[ωB97M-V/SMD//B3LYP-D4] the aqueous cleavage of the Ta-O bond of TaO(OH)2-OTaO(OH)2 (a cluster model of Ta2O5) by H3PO4, 3 further explicit waters, etchant at 1 mol/L, a path on which the metal first binds the new group (remark: this method missed its lab check; the metal has fewer neighbors than in many solids, so may react far more easily than its film; the metal may hold too few waters; ωB97M-V's barriers on metals are below measured ones; forms with a further bridge, which can be much lower, were left out): Gibbs energy barrier at 25 °C (largest rise from the reactants or any minimum reached first) = 60.5 kJ/mol, log10 of the Eyring rate per bond in s⁻¹ (25 °C, 1 mol/L of etchant) = 2.2
[ωB97M-V/SMD//B3LYP-D4] aqueous reaction of water with Si(NHSiH₃)₃-NH₂ (a model cluster for silicon nitride) that breaks the Si–N bond with the help of H₂PO₄⁻, associative pathway, 3 additional explicit waters, etchant concentration 1 mol/L (remark: this method missed its lab check; another of the molecules may react from a side branch more easily; ωB97M-V's Si-N barriers are far below those from measured etch rates): Gibbs energy barrier at 25 °C (largest rise from the reactants or any minimum reached first) = 47.0 kJ/mol, log10 of the Eyring rate per bond in s⁻¹ (25 °C, 1 mol/L of etchant) = 4.6
[ωB97M-V/SMD//B3LYP-D4] cleavage of the Sn-O bond in SnF₃-OSi(OH)₃ (a model cluster for Sn silicate) by aqueous HCl, extra explicit H2O: 3, etchant: 1 mol/L, preassociated, pathway: metal binds incoming ligand first (remark: this method missed its lab check; the metal has fewer neighbors than in many solids, so may react far more easily than its film; the metal may hold too few waters; ωB97M-V's barriers on metals are below measured ones; forms with a further bridge, which can be much lower, were left out): Gibbs energy barrier at 25 °C (largest rise from the reactants or any minimum reached first) = 41.9 kJ/mol, log10 of the Eyring rate per bond in s⁻¹ (25 °C, 1 mol/L of preassociated etchant) = 5.5
[ωB97M-V/SMD//B3LYP-D4] the aqueous cleavage of the Al-O bond of Al(OH)2(H2O)-OSi(OH)3 (a cluster model of a silicate of Al) by HCl, 3 further explicit waters, etchant at 1 mol/L, its parts already together, a path on which the metal first binds the new group (remark: this method missed its lab check; the metal has fewer neighbors than in many solids, so may react far more easily than its film; the metal may hold too few waters; ωB97M-V's barriers on metals are below measured ones; forms with a further bridge, which can be much lower, were left out): Gibbs energy barrier at 25 °C (largest rise from the reactants or any minimum reached first) = 60.3 kJ/mol, log10 of the Eyring rate per bond in s⁻¹ (25 °C, 1 mol/L of preassociated etchant) = 2.2
[LC-ωPBE-D3(BJ)/SMD//B3LYP-D4] hydrolysis of the Ge–Si bond in the SiGe cluster model Ge(SiH₃)(OH)₂-SiH₃ by H2O in aqueous solution, alternative direct route with no adduct rather than the lowest route found, in neat water with 4 additional explicit waters (remark: this method missed its lab check; ωB97M-V's barriers for Ge and SiGe are far above those from measured etch rates): Gibbs energy barrier at 25 °C (largest rise from the reactants or any minimum reached first) = 163.7 kJ/mol
[r2SCAN-D4/SMD//B3LYP-D4] the aqueous cleavage of the Y-O bond of Y(OH)2(H2O)-OY(OH)2(H2O) (a cluster model of Y2O3) by F⁻, 3 further explicit waters, etchant at 1 mol/L, a path on which the metal first binds the new group (remark: this method missed its lab check; rough, as its top isn't a saddle; the metal has fewer neighbors than in many solids, so may react far more easily than its film; the metal may hold too few waters; ωB97M-V's barriers on metals are below measured ones; forms with a further bridge, which can be much lower, were left out): Gibbs energy barrier at 25 °C (largest rise from the reactants or any minimum reached first) = 29.4 kJ/mol, log10 of the Eyring rate per bond in s⁻¹ (25 °C, 1 mol/L of etchant) = 7.6
[ωB97M-V/C-PCM//B3LYP-D4] oxidative attack of aqueous HO₂⁻ on the Si–Sn bond of the SiF₃–SnH₃ cluster model of SiGeSn, 3 further explicit waters, etchant at 1 mol/L, a third alternative to the lowest path found, multistep oxidation (remark: this method missed its lab check; rough, as a constrained structure stands in for a saddle): Gibbs energy barrier at 25 °C (largest rise from the reactants or any minimum reached first) = 39.4 kJ/mol
[DLPNO-CCSD(T)/CBS//B3LYP-D4 plus ωB97M-V/SMD solvation] splitting of Si(OH)₃–CH₃ (a cluster mimicking low-k organosilica) at the Si–C bond by HF₂⁻ under aqueous conditions, associative pathway, 4 additional explicit waters, etchant concentration 1 mol/L (remark: this method missed its lab check): Gibbs energy barrier at 25 °C (largest rise from the reactants or any minimum reached first) = 159.6 kJ/mol, log10 of the Eyring rate per bond in s⁻¹ (25 °C, 1 mol/L of etchant) = -15.2
[ωB97M-V/C-PCM//B3LYP-D4] wet-etch step in which aqueous HF and H₃O⁺ together break the Ge-O bond of the SiGe oxide model Ge(OH)F₂-OSiH₃, 3 more waters included explicitly, 1 mol dm⁻³ etchant with its components already associated, proceeds associatively, not by the lowest path found (remark: this method missed its lab check; rough, as a constrained structure stands in for a saddle): Gibbs energy barrier at 25 °C (largest rise from the reactants or any minimum reached first) = 44.0 kJ/mol
[r2SCAN-D4/SMD//B3LYP-D4] the aqueous cleavage of the Si-Si bond of SiH2F-SiH3 (a cluster model of silicon) by acid hydrolysis with H3O⁺, 3 further explicit waters, etchant at 1 mol/L, an alternative to the lowest path found, direct path with no adduct (remark: this method missed its lab check; probably too high, as the hydronium must stay beside the bond): Gibbs energy barrier at 25 °C (largest rise from the reactants or any minimum reached first) = 146.4 kJ/mol
[r2SCAN-D4/SMD//B3LYP-D4] Si-Si scission of SiH(OH)-SiH₂ in the ring SiH(OH)(SiH₂)₅ by HF₂⁻, aqueous phase, a-Si cluster model, associative pathway, 3 additional explicit waters, etchant concentration 1 mol/L (remark: this method missed its lab check): Gibbs energy barrier at 25 °C (largest rise from the reactants or any minimum reached first) = 52.0 kJ/mol, log10 of the Eyring rate per bond in s⁻¹ (25 °C, 1 mol/L of etchant) = 3.7
[PBE0-D3(BJ)/SMD//B3LYP-D4] the aqueous cleavage of the Si-Si bond of SiF3-SiH2OH (a cluster model of silicon) by OH⁻, 3 further explicit waters, etchant at 1 mol/L, associative path (remark: this method missed its lab check): Gibbs energy barrier at 25 °C (largest rise from the reactants or any minimum reached first) = 103.6 kJ/mol, log10 of the Eyring rate per bond in s⁻¹ (25 °C, 1 mol/L of etchant) = -5.4
[LC-ωPBE-D3(BJ)/SMD//B3LYP-D4] aqueous Si–O hydrolysis (cluster: Si(OH)₃-OSi(OSiH₃)₃, model for: SiO₂, reagent: H2O, assisting species: H₃PO₄), associative pathway, 3 additional explicit waters, etchant concentration 1 mol/L (remark: this method missed its lab check): Gibbs energy barrier at 25 °C (largest rise from the reactants or any minimum reached first) = 64.3 kJ/mol, log10 of the Eyring rate per bond in s⁻¹ (25 °C, 1 mol/L of etchant) = 1.5
[ωB97M-V/SMD//B3LYP-D4] cleavage of Si(SiH₃)(OH)₂-H at the Si-H bond by OH⁻ in the presence of N(CH₃)₄⁺ in aqueous solution, as a model of silicon, associative reaction path, 1 M etchant as a preformed complex, 3 added explicit waters (remark: this method missed its lab check): Gibbs energy barrier at 25 °C (largest rise from the reactants or any minimum reached first) = 42.1 kJ/mol, log10 of the Eyring rate per bond in s⁻¹ (25 °C, 1 mol/L of preassociated etchant) = 5.4
[ωB97M-V/SMD//B3LYP-D4] Zr-O bond scission of ZrF₃-OSi(OH)₃ by water in aqueous solution, as a cluster model of Zr silicate, hydrolyzed in pure water, 3 more waters included explicitly (remark: this method missed its lab check; the metal has fewer neighbors than in many solids, so may react far more easily than its film; the metal may hold too few waters; ωB97M-V's barriers on metals are below measured ones; forms with a further bridge, which can be much lower, were left out): Gibbs energy barrier at 25 °C (largest rise from the reactants or any minimum reached first) = 52.9 kJ/mol, log10 of the Eyring rate per bond in s⁻¹ (25 °C, in pure water) = 3.5
[PBE0-D3(BJ)/SMD//B3LYP-D4] the aqueous oxidation of the Si-H bond of Si-H at a corner of a ten-atom cage cut from silicon and capped with H, as on a (111) face (a cluster model of silicon) by H2O2 with NH3, 3 further explicit waters, etchant at 1 mol/L, its parts already together, multistep oxidation (remark: this method missed its lab check): Gibbs energy barrier at 25 °C (largest rise from the reactants or any minimum reached first) = 100.1 kJ/mol, log10 of the Eyring rate per bond in s⁻¹ (25 °C, 1 mol/L of preassociated etchant) = -4.7
[LC-ωPBE-D3(BJ)/SMD//B3LYP-D4] Ge-H scission by HF (aq., Ge(GeH₃)(SiH₃)₂-H cluster for SiGe), 3 extra explicit H2O, [etchant] = 1 M, direct route, no adduct (remark: this method missed its lab check; ωB97M-V's barriers for Ge and SiGe are far above those from measured etch rates): Gibbs energy barrier at 25 °C (largest rise from the reactants or any minimum reached first) = 151.8 kJ/mol, log10 of the Eyring rate per bond in s⁻¹ (25 °C, 1 mol/L of etchant) = -13.8
[ωB97M-V/C-PCM//B3LYP-D4] Si–H oxidation in Si(SiH₃)₂F–H (Si model cluster) by ClO⁻(aq), explicit solvation by 3 extra waters, 1 molar etchant, oxidation in more than one elementary step (remark: this method missed its lab check; only the oxidant's O transfer was searched, and its Cl transfer may be much faster): Gibbs energy barrier at 25 °C (largest rise from the reactants or any minimum reached first) = 57.4 kJ/mol, log10 of the Eyring rate per bond in s⁻¹ (25 °C, 1 mol/L of etchant) = 2.7
[LC-ωPBE-D3(BJ)/SMD//B3LYP-D4] aqueous cleavage of the Si-N bond of Si(SiH3)(NH2)2-NHSiH3 (a cluster model of silicon-rich nitride) by HF with H3O⁺, 3 additional explicit waters, 1 M preassociated etchant, second alternative path, associative mechanism (remark: this method missed its lab check; rough, as a constrained structure stands in for a saddle; ωB97M-V's Si-N barriers are far below those from measured etch rates): Gibbs energy barrier at 25 °C (largest rise from the reactants or any minimum reached first) = 43.4 kJ/mol
[r2SCAN-D4/SMD//B3LYP-D4] aqueous cleavage of the Ge-Ge bond of Ge(OGeH3)2(GeH3)-GeH3 (a cluster model of germanium under its native oxide) by F⁻, 3 extra explicit H2O, [etchant] = 1 M, direct route, no adduct (remark: this method missed its lab check; ωB97M-V's barriers for Ge and SiGe are far above those from measured etch rates): Gibbs energy barrier at 25 °C (largest rise from the reactants or any minimum reached first) = 110.2 kJ/mol, log10 of the Eyring rate per bond in s⁻¹ (25 °C, 1 mol/L of etchant) = -6.5
[r2SCAN-D4/SMD//B3LYP-D4] aqueous oxidation of the Si-Ge bond of Si(OH)-Ge at a corner of a ten-atom cage cut from silicon and capped with H, as on a (111) face, with Si elsewhere (a cluster model of SiGe) by peracetic acid, explicit solvation by 3 extra waters, 1 molar etchant, oxidation in more than one elementary step (remark: this method missed its lab check; ωB97M-V's barriers for Ge and SiGe are far above those from measured etch rates): Gibbs energy barrier at 25 °C (largest rise from the reactants or any minimum reached first) = 64.1 kJ/mol, log10 of the Eyring rate per bond in s⁻¹ (25 °C, 1 mol/L of etchant) = 1.6
[PBE0-D3(BJ)/SMD//B3LYP-D4] bond-breaking attack by aqueous H₂O₂, whose O–O bond stays intact, on the Ge–O bond of the Ge-silicate model cluster GeF₃–OSi(OH)₃, associative pathway, 3 additional explicit waters, etchant concentration 1 mol/L (remark: this method missed its lab check; counts from a minimum that may not be reached): Gibbs energy barrier at 25 °C (largest rise from the reactants or any minimum reached first, even off the path) = 42.8 kJ/mol, log10 of the Eyring rate per bond in s⁻¹ (25 °C, 1 mol/L of etchant) = 5.3
[ωB97M-V/C-PCM//B3LYP-D4] cleavage of the Ge–O bond by H₃PO₄ in water for the Ge(OH)₂F-OSiH₃ cluster model of oxidized SiGe, plus 3 explicit H2O, etchant conc. 1 M, proceeding associatively on a path other than the lowest found (remark: this method missed its lab check): Gibbs energy barrier at 25 °C (largest rise from the reactants or any minimum reached first) = 72.5 kJ/mol
[LC-ωPBE-D3(BJ)/SMD//B3LYP-D4] the aqueous cleavage of the B-O bond of BF2-OSi(OH)3 (a cluster model of borosilicate glass) by H2PO4⁻, 3 further explicit waters, etchant at 1 mol/L, associative path (remark: this method missed its lab check; rough, as its top isn't a saddle): Gibbs energy barrier at 25 °C (largest rise from the reactants or any minimum reached first) = 77.9 kJ/mol, log10 of the Eyring rate per bond in s⁻¹ (25 °C, 1 mol/L of etchant) = -0.9